First-principles data

Calculations on a Zn atom (bonded to 4 O at 1.93 to 2.07 Å) (the higher in coupling of 2 such) in InGaZnO₄ in a low-density amorphous state at 5.53 g/cm³ (no defects, quench #7) with LAK on r2SCAN geometries (remark: such values missed their lab check; a learned potential made the glass) yield a zinc-67 quadrupolar coupling C_Q of 20.7 MHz.